Relaxed structures from a DFT study of interstitial Mo at the perfect screw dislocation in Si (Fd-3m)

They can include metastable forms and reference structures, such as a clean host or a free molecule. Learned potentials proposed many of the starting structures, and made any amorphous part.

The defect in the dipole's cell (MoSi576, charge +1, net moment 3 μB), relaxed in r2SCAN:
577
Lattice="20.3435 -18.8596 1.9249 19.8426 18.8596 -1.9245 0 0 15.3992" pbc="T T T"
Si 28.888 9.823 -0.943
Si 13.278 8.976 -0.73
Si 26.652 9.087 -0.721
Si 13.276 6.616 -0.648
Si 15.5 9.773 -0.573
Si 24.412 13.008 -0.573
Si 17.765 5.871 -0.468
Si 24.433 5.931 -0.518
Si 19.974 9.036 -0.498
Si 22.195 9.843 -0.534
Si 15.499 12.133 -0.55
Si 22.189 12.201 -0.486
Si 17.719 12.931 -0.457
Si 19.983 6.68 -0.449
Si 17.794 3.518 -0.321
Si 17.698 15.286 -0.326
Si 19.909 16.103 -0.295
Si 13.573 -0.453 0.049
Si 26.652 -0.38 0.04
Si 15.74 0.361 -0.028
Si 22.269 0.414 -0.04
Si 39.072 0.389 0.01
Si 19.842 18.453 -0.034
Si 5.589 0.438 0.082
Si 24.637 -3.512 0.391
Si 13.506 -2.811 0.361
Si 28.746 0.567 0.36
Si 5.482 2.782 0.359
Si 34.535 3.486 0.409
Si 26.856 -2.706 0.53
Si 32.316 2.673 0.549
Si 11.319 -3.699 0.646
Si 7.715 3.503 0.606
Si 11.307 -6.018 0.723
Si 7.708 5.877 0.698
Si 29.144 -6.683 0.819
Si 30.01 6.689 0.873
Si 30.02 9.045 0.936
Si 9.923 6.643 1.04
Si 9.923 9.005 0.955
Si 9.054 -6.679 1.05
Si 31.373 -5.944 1.139
Si 31.381 -3.588 1.205
Si 27.76 6.014 1.185
Si 12.164 9.736 1.166
Si 12.202 2.677 1.345
Si 27.75 3.694 1.263
Si 14.408 5.844 1.327
Si 25.543 9.856 1.25
Si 25.543 12.219 1.307
Si 6.761 -2.665 1.38
Si 16.632 6.64 1.429
Si 23.322 6.709 1.417
Si 16.626 8.995 1.369
Si 23.317 9.066 1.378
Si 18.846 9.802 1.424
Si 14.382 12.894 1.372
Si 4.542 -3.489 1.501
Si 33.594 -2.81 1.504
Si 25.568 2.795 1.545
Si 14.424 3.485 1.484
Si 21.103 5.902 1.487
Si 18.838 12.158 1.463
Si 21.056 12.965 1.461
Si 10.284 -0.549 1.604
Si 18.917 2.734 1.642
Si 21.128 3.546 1.627
Si 21.027 15.319 1.602
Si 33.558 -0.467 1.852
Si 23.334 -0.383 1.934
Si 2.19 0.413 1.914
Si 12.405 0.354 1.883
Si 18.99 0.385 1.918
Si 25.497 0.436 1.876
Si 35.752 0.363 1.93
Si 16.783 -0.431 1.961
Si 6.668 -0.342 2.03
Si 19.163 -16.12 2.188
Si 21.372 -15.306 2.206
Si 21.278 -3.542 2.208
Si 16.835 -2.784 2.187
Si 21.349 -12.951 2.335
Si 19.089 -6.7 2.338
Si 21.307 -5.895 2.346
Si 14.622 -3.586 2.292
Si 23.488 -2.726 2.253
Si 35.668 2.707 2.279
Si 4.357 3.57 2.286
Si 16.887 -12.213 2.381
Si 23.567 -12.151 2.407
Si 16.878 -9.856 2.429
Si 23.564 -9.794 2.437
Si 19.1 -9.055 2.382
Si 14.634 -5.941 2.423
Si 14.664 -13.013 2.479
Si 25.787 -6.636 2.502
Si 10.154 -2.771 2.514
Si 12.414 -9.081 2.634
Si 25.784 -8.991 2.569
Si 12.418 -6.734 2.636
Si 28.033 -3.508 2.556
Si 31.156 3.496 2.585
Si 28.023 -5.875 2.68
Si 8.809 2.864 2.653
Si 31.155 5.86 2.715
Si 28.778 0.586 2.819
Si 8.705 0.559 2.932
Si 28.891 9.836 2.914
Si 7.933 -5.863 3.042
Si 11.056 5.842 3.034
Si 32.518 -6.78 3.066
Si 30.264 -2.818 3.112
Si 28.911 2.885 3.105
Si 13.283 8.974 3.14
Si 7.945 -3.495 3.158
Si 11.058 3.477 3.179
Si 13.285 6.618 3.217
Si 26.662 6.72 3.172
Si 26.662 9.077 3.153
Si 24.441 5.931 3.339
Si 15.508 9.76 3.281
Si 22.19 9.837 3.316
Si 15.508 12.112 3.301
Si 24.407 12.999 3.269
Si 34.72 -3.61 3.418
Si 17.755 5.867 3.382
Si 19.975 6.675 3.398
Si 19.969 9.031 3.351
Si 22.186 12.194 3.362
Si 17.72 12.93 3.398
Si 36.926 -2.794 3.545
Si 3.392 -2.721 3.483
Si 15.563 2.699 3.47
Si 17.78 3.511 3.527
Si 24.463 3.576 3.472
Si 17.698 15.287 3.531
Si 22.252 2.765 3.572
Si 19.906 16.103 3.562
Si 3.232 -0.382 3.829
Si 36.875 -0.444 3.816
Si 26.769 -0.334 3.75
Si 15.607 0.357 3.833
Si 32.522 0.362 3.849
Si 19.82 18.451 3.849
Si 13.381 -0.458 3.932
Si 20.115 -0.402 3.871
Si 5.399 0.433 3.903
Si 22.31 0.417 3.855
Si 39.078 0.381 3.856
Si 30.42 -0.599 3.951
Si 22.49 -16.097 4.107
Si 18.039 -15.341 4.147
Si 17.955 -3.568 4.127
Si 20.167 -2.754 4.105
Si 24.639 -3.491 4.233
Si 13.492 -2.802 4.21
Si 5.468 2.791 4.212
Si 18.011 -12.985 4.284
Si 24.684 -12.936 4.334
Si 20.231 -12.179 4.27
Si 20.222 -9.822 4.309
Si 22.444 -9.019 4.347
Si 15.758 -6.723 4.336
Si 22.438 -6.66 4.294
Si 17.976 -5.923 4.258
Si 26.86 -2.671 4.341
Si 34.527 3.49 4.262
Si 13.542 -12.234 4.449
Si 15.76 -9.079 4.37
Si 24.661 -5.854 4.384
Si 32.311 2.682 4.406
Si 26.907 -12.158 4.501
Si 13.541 -9.881 4.51
Si 26.906 -9.804 4.51
Si 11.259 -3.522 4.461
Si 7.654 3.68 4.493
Si 11.266 -5.896 4.561
Si 7.666 5.998 4.564
Si 29.136 -9.057 4.749
Si 29.14 -6.701 4.667
Si 30.021 6.658 4.706
Si 9.925 9.015 4.805
Si 30.022 9.021 4.776
Si 9.05 -6.661 4.91
Si 9.918 6.658 4.886
Si 31.398 -6.054 4.964
Si 31.409 -3.74 4.997
Si 12.16 9.748 5.036
Si 27.824 3.517 5.147
Si 27.807 5.89 5.05
Si 25.531 9.871 5.097
Si 6.771 -2.696 5.201
Si 12.212 2.646 5.224
Si 14.408 5.828 5.186
Si 16.627 8.993 5.228
Si 23.312 9.065 5.227
Si 25.531 12.225 5.159
Si 14.389 12.872 5.218
Si 4.549 -3.504 5.34
Si 33.585 -2.853 5.346
Si 14.432 3.466 5.344
Si 21.098 5.904 5.334
Si 16.631 6.635 5.285
Si 23.316 6.707 5.265
Si 18.849 9.799 5.276
Si 18.845 12.156 5.314
Si 21.064 12.968 5.311
Si 25.594 2.785 5.399
Si 21.04 15.325 5.449
Si 8.687 0.53 5.453
Si 18.91 2.735 5.486
Si 21.122 3.55 5.469
Si 33.63 -0.503 5.698
Si 6.568 -0.373 5.736
Si 18.977 0.384 5.739
Si 25.734 0.448 5.72
Si 16.785 -0.434 5.761
Si 23.497 -0.369 5.787
Si 2.186 0.411 5.817
Si 35.791 0.35 5.798
Si 12.3 0.323 5.878
Si 19.159 -16.128 6.038
Si 16.828 -2.784 6.027
Si 21.372 -15.317 6.055
Si 14.617 -3.592 6.136
Si 21.296 -3.529 6.06
Si 23.514 -2.715 6.108
Si 35.659 2.694 6.127
Si 4.353 3.569 6.143
Si 21.351 -12.961 6.185
Si 16.886 -12.21 6.233
Si 19.102 -9.05 6.235
Si 19.096 -6.693 6.192
Si 21.317 -5.886 6.198
Si 14.665 -13.011 6.336
Si 23.57 -12.159 6.257
Si 16.881 -9.852 6.281
Si 23.563 -9.803 6.286
Si 25.782 -6.662 6.344
Si 14.633 -5.947 6.264
Si 25.79 -9.023 6.412
Si 12.409 -6.728 6.437
Si 27.998 -3.514 6.372
Si 30.321 -0.62 6.397
Si 8.819 2.752 6.36
Si 31.14 3.491 6.444
Si 12.409 -9.084 6.453
Si 28.006 -5.88 6.519
Si 10.163 -2.882 6.507
Si 31.145 5.86 6.572
Si 30.257 -2.91 6.82
Si 10.265 -0.577 6.783
Si 28.889 9.819 6.753
Si 32.511 -6.766 6.943
Si 7.916 -5.859 6.9
Si 11.04 5.843 6.878
Si 7.915 -3.495 7.036
Si 11.028 3.476 7.002
Si 26.655 6.723 6.973
Si 13.281 8.965 6.993
Si 26.657 9.073 6.976
Si 28.959 2.726 7.064
Si 13.277 6.609 7.065
Si 15.503 9.764 7.137
Si 24.412 13.009 7.128
Si 34.728 -3.643 7.249
Si 17.764 5.873 7.236
Si 24.44 5.924 7.179
Si 19.974 9.036 7.204
Si 22.195 9.842 7.167
Si 15.506 12.121 7.162
Si 22.19 12.2 7.215
Si 17.723 12.926 7.246
Si 3.413 -2.721 7.326
Si 15.582 2.703 7.33
Si 24.456 3.568 7.312
Si 19.982 6.679 7.251
Si 36.919 -2.797 7.401
Si 22.244 2.764 7.41
Si 17.793 3.519 7.38
Si 17.703 15.281 7.376
Si 19.911 16.102 7.406
Si 32.267 0.324 7.536
Si 13.57 -0.453 7.749
Si 3.368 -0.378 7.686
Si 20.095 -0.404 7.694
Si 36.833 -0.449 7.708
Si 15.736 0.362 7.672
Si 22.307 0.412 7.653
Si 39.032 0.38 7.727
Si 19.841 18.453 7.661
Si 26.787 -0.345 7.766
Si 5.593 0.44 7.783
Si 20.161 -2.754 7.949
Si 28.984 0.478 7.914
Si 22.483 -16.095 7.968
Si 18.03 -15.345 7.997
Si 17.948 -3.564 7.973
Si 18.008 -12.989 8.132
Si 20.228 -12.183 8.117
Si 22.441 -6.663 8.144
Si 17.969 -5.92 8.106
Si 24.652 -3.501 8.082
Si 13.505 -2.811 8.06
Si 5.484 2.784 8.059
Si 34.505 3.464 8.111
Si 24.685 -12.936 8.194
Si 20.223 -9.826 8.157
Si 15.755 -9.079 8.22
Si 22.445 -9.021 8.195
Si 15.749 -6.722 8.186
Si 24.665 -5.861 8.23
Si 26.874 -2.687 8.212
Si 13.53 -12.222 8.299
Si 11.319 -3.7 8.346
Si 32.275 2.649 8.256
Si 7.716 3.507 8.306
Si 26.9 -12.137 8.4
Si 13.527 -9.859 8.357
Si 26.902 -9.788 8.387
Si 11.306 -6.019 8.423
Si 7.709 5.881 8.398
Si 29.131 -6.687 8.511
Si 29.136 -9.048 8.601
Si 30.013 6.675 8.557
Si 30.02 9.034 8.629
Si 9.054 -6.682 8.749
Si 9.924 6.651 8.741
Si 9.922 9.015 8.655
Si 31.36 -5.963 8.81
Si 31.35 -3.604 8.848
Si 27.762 3.648 8.93
Si 27.771 5.98 8.877
Si 12.155 9.765 8.872
Si 25.545 9.851 8.945
Si 12.203 2.676 9.046
Si 14.409 5.841 9.035
Si 25.545 12.215 9.004
Si 6.762 -2.664 9.08
Si 16.632 6.641 9.134
Si 23.324 6.706 9.112
Si 16.627 8.997 9.079
Si 23.319 9.064 9.076
Si 18.847 9.802 9.127
Si 14.374 12.909 9.068
Si 4.544 -3.488 9.201
Si 33.58 -2.886 9.156
Si 25.573 2.787 9.245
Si 14.425 3.484 9.188
Si 21.105 5.901 9.184
Si 18.84 12.157 9.166
Si 21.057 12.965 9.162
Si 10.285 -0.549 9.304
Si 18.918 2.733 9.339
Si 21.129 3.545 9.32
Si 21.029 15.319 9.301
Si 33.417 -0.555 9.452
Si 23.375 -0.383 9.629
Si 2.19 0.416 9.61
Si 12.405 0.353 9.583
Si 18.991 0.383 9.607
Si 25.555 0.431 9.576
Si 35.631 0.355 9.644
Si 16.784 -0.433 9.655
Si 6.675 -0.34 9.729
Mo 30.769 -0.322 9.765
Si 19.146 -16.127 9.892
Si 21.361 -15.31 9.908
Si 21.286 -3.542 9.906
Si 16.834 -2.786 9.885
Si 23.5 -2.729 9.949
Si 21.344 -12.954 10.036
Si 19.089 -6.702 10.037
Si 21.309 -5.897 10.044
Si 14.621 -3.589 9.99
Si 35.627 2.706 9.991
Si 4.36 3.575 9.985
Si 16.875 -12.225 10.081
Si 23.564 -12.15 10.107
Si 16.873 -9.864 10.128
Si 23.566 -9.79 10.136
Si 19.096 -9.06 10.082
Si 14.632 -5.943 10.121
Si 14.647 -13.027 10.178
Si 25.793 -6.623 10.2
Si 28.043 -3.473 10.226
Si 10.154 -2.772 10.213
Si 12.413 -9.088 10.329
Si 25.787 -8.982 10.267
Si 12.417 -6.739 10.334
Si 31.123 3.499 10.293
Si 28.031 -5.85 10.376
Si 8.812 2.866 10.352
Si 31.141 5.865 10.419
Si 8.709 0.561 10.632
Si 28.892 9.831 10.608
Si 7.934 -5.865 10.74
Si 30.243 -2.635 10.684
Si 11.058 5.848 10.733
Si 32.499 -6.739 10.768
Si 28.875 2.894 10.825
Si 13.277 8.994 10.84
Si 26.663 9.071 10.845
Si 7.945 -3.496 10.857
Si 28.734 0.579 10.9
Si 11.06 3.481 10.878
Si 13.282 6.632 10.917
Si 26.663 6.711 10.859
Si 24.44 5.93 11.035
Si 15.502 9.779 10.983
Si 22.192 9.836 11.014
Si 15.497 12.137 11.007
Si 24.408 12.999 10.966
Si 34.71 -3.591 11.115
Si 17.758 5.865 11.082
Si 19.977 6.674 11.097
Si 19.971 9.03 11.051
Si 22.187 12.194 11.062
Si 17.716 12.937 11.095
Si 36.922 -2.79 11.237
Si 3.394 -2.719 11.182
Si 15.565 2.695 11.17
Si 17.782 3.509 11.225
Si 24.457 3.576 11.165
Si 17.695 15.293 11.227
Si 22.247 2.764 11.267
Si 19.905 16.106 11.257
Si 3.24 -0.379 11.521
Si 26.697 -0.38 11.529
Si 36.853 -0.44 11.494
Si 15.608 0.354 11.529
Si 22.301 0.414 11.533
Si 39.066 0.384 11.535
Si 19.828 18.455 11.527
Si 13.382 -0.46 11.63
Si 20.109 -0.405 11.557
Si 5.405 0.436 11.599
Si 32.487 0.488 11.634
Si 22.492 -16.094 11.804
Si 17.954 -3.57 11.824
Si 20.167 -2.757 11.801
Si 18.015 -15.355 11.85
Si 24.637 -3.504 11.935
Si 13.491 -2.804 11.909
Si 5.472 2.795 11.909
Si 17.998 -12.994 11.984
Si 24.688 -12.93 12.033
Si 20.221 -12.187 11.97
Si 20.217 -9.828 12.008
Si 22.44 -9.025 12.047
Si 15.756 -6.725 12.034
Si 22.435 -6.667 11.994
Si 17.975 -5.925 11.955
Si 34.527 3.528 11.981
Si 13.533 -12.237 12.149
Si 15.757 -9.082 12.068
Si 24.658 -5.863 12.086
Si 26.867 -2.707 12.053
Si 32.29 2.792 12.149
Si 26.912 -12.146 12.2
Si 13.537 -9.883 12.208
Si 26.913 -9.788 12.209
Si 11.258 -3.524 12.16
Si 7.657 3.686 12.191
Si 11.266 -5.899 12.258
Si 7.67 6.005 12.262
Si 29.143 -9.03 12.446
Si 29.146 -6.665 12.362
Si 30.365 -0.078 12.353
Si 30.01 6.665 12.413
Si 9.928 9.032 12.5
Si 30.017 9.026 12.478
Si 9.05 -6.665 12.606
Si 31.378 -5.92 12.637
Si 9.922 6.671 12.582
Si 31.376 -3.558 12.653
Si 12.152 9.801 12.72
Si 27.789 5.912 12.757
Si 25.531 9.871 12.79
Si 6.771 -2.696 12.9
Si 12.214 2.647 12.923
Si 27.786 3.547 12.863
Si 14.409 5.828 12.88
Si 16.626 8.998 12.923
Si 23.313 9.066 12.926
Si 25.531 12.225 12.855
Si 14.375 12.926 12.918
Si 4.55 -3.504 13.039
Si 33.585 -2.781 13.031
Si 14.434 3.466 13.041
Si 21.098 5.904 13.032
Si 16.631 6.638 12.982
Si 23.315 6.709 12.962
Si 18.849 9.802 12.974
Si 18.842 12.16 13.011
Si 21.062 12.97 13.009
Si 25.567 2.789 13.102
Si 21.037 15.326 13.147
Si 8.688 0.531 13.153
Si 18.909 2.733 13.184
Si 21.12 3.549 13.167
Si 6.568 -0.372 13.434
Si 33.664 -0.434 13.413
Si 18.974 0.382 13.431
Si 25.633 0.445 13.432
Si 16.782 -0.436 13.456
Si 23.428 -0.377 13.487
Si 2.192 0.413 13.504
Si 35.831 0.376 13.482
Si 12.302 0.323 13.576
Si 19.16 -16.126 13.732
Si 16.827 -2.786 13.725
Si 21.373 -15.316 13.75
Si 14.616 -3.593 13.835
Si 21.29 -3.534 13.759
Si 23.507 -2.722 13.809
Si 35.681 2.717 13.825
Si 4.356 3.571 13.839
Si 21.351 -12.96 13.882
Si 16.89 -12.2 13.934
Si 19.102 -9.048 13.934
Si 19.094 -6.693 13.891
Si 21.313 -5.889 13.897
Si 14.666 -12.98 14.044
Si 23.571 -12.158 13.955
Si 16.881 -9.845 13.98
Si 23.564 -9.802 13.985
Si 25.784 -6.659 14.049
Si 14.632 -5.947 13.962
Si 25.792 -9.021 14.113
Si 12.408 -6.728 14.136
Si 28 -3.514 14.099
Si 8.82 2.754 14.058
Si 12.406 -9.085 14.153
Si 28.011 -5.879 14.23
Si 10.163 -2.882 14.206
Si 31.115 3.521 14.188
Si 31.133 5.884 14.287
Si 10.267 -0.576 14.482
Si 32.492 -6.692 14.625
Si 7.917 -5.861 14.598
Si 30.256 -2.916 14.586
Si 11.04 5.846 14.572
Si 7.915 -3.496 14.735
Si 30.421 -0.601 14.664
Si 11.029 3.478 14.698
Si 26.643 6.742 14.68
Si 28.908 2.769 14.788
Si 34.707 -3.576 14.963
Si 3.411 -2.721 15.024
Si 15.583 2.702 15.028
Si 24.444 3.577 15.018
Si 36.921 -2.78 15.094
Si 22.234 2.766 15.113
Si 3.362 -0.379 15.382
Si 20.07 -0.405 15.396
Si 36.889 -0.433 15.386
Si 32.474 0.346 15.353
Si 20.156 -2.755 15.649
Si 22.487 -16.094 15.663
Si 18.047 -15.332 15.694
Si 17.944 -3.565 15.672
Si 18.017 -12.978 15.831
Si 20.235 -12.178 15.816
Si 22.436 -6.667 15.844
Si 17.967 -5.92 15.806
Si 24.688 -12.934 15.892
Si 20.224 -9.823 15.856
Si 15.754 -9.076 15.921
Si 22.445 -9.022 15.895
Si 15.747 -6.72 15.886
Si 24.658 -5.869 15.933
Si 13.526 -12.212 16.009
Si 26.903 -12.135 16.099
Si 13.525 -9.851 16.06
Si 26.906 -9.786 16.087
Si 29.143 -9.045 16.302
